DFT results

At the r2SCAN level, the 14 O atoms (those within 4 Å of the defect) at an O vacancy holding one H (charge -1; as H on metal; the missing O was bonded to 2 In and 1 Ga; nearest metals Ga at 1.5 Å, In at 1.8 Å, In at 2.3 Å, Zn at 3.1 Å and Zn at 3.2 Å) in InGaZnO₄ (amorphous, quench rate = 3 K/ps) (remark: not checked against measurements; a learned potential made the glass; it may ionize in a larger cell; metals trap two of the electrons, and in HSE06 such forms are almost never as stable as charge +1; without the cell's charged background, about 0.2 eV higher per unit of positive charge) shows a mean initial-state ΔE_B(O 1s) relative to the same atoms with no defect of -0.21 eV.